{"formula": "Ti₆WRh₅", "sg": "Cmmm", "xc": "r²SCAN", "E_f [eV/atom]": -0.7}